Calculated properties

Within RPBE//rev-vdW-DF2, the reaction Ru(C6H6)(chd)* + O* → Ru(C6H6)* + cyclo[CH(O)CH2CH2CHCHCH]* on Ru(0001) precovered with 7.5 O per nm² (1.59 nm² cell, chd: 1,3-cyclohexadiene) (remark: only an estimate, as no saddle converged) is found to have a barrier height from the separately adsorbed reactants of 5.18 eV.